First-principles data

Formula  Symmetry  System  Method  Remark  Result
cubic In2CuLi  F-43m  -  revPBE  -  calculated band gap 0.00 eV
orthorhombic LiSbS2  Pmmm  at a pressure of 4 GPa  PBEsol  -  calculated band gap 0.00 eV
tetragonal NaLi4F5  I4/mmm  -  PBEsol  -  calculated smallest direct gap 7.824 eV
InBiPBr  -  sheet, +1% biaxial strain in its plane  PBE  -  lowest optical phonon at the zone centre (negative if imaginary) 51.26 cm⁻¹
Ga6P4AsSb  Cm  -  SevenNet-0 (machine-learned potential)  without LO-TO splitting  top optical phonon 335 cm-1
rhombohedral InBPAs  R3m  -  PET-MAD-S 1.6 (machine-learned potential)  -  energy of formation 0.00 eV/atom
Mg3Cd5Te8  Amm2  Amm2 order with 38% unlike pairs  PBEsol  -  calculated smallest direct gap 1.032 eV
rhombohedral ZnMgSi2O6  R3  (10-10) biaxial strain, ε = +0.5%  MACE-MPA-0 (machine-learned potential)  -  volume 9.2 Å³/atom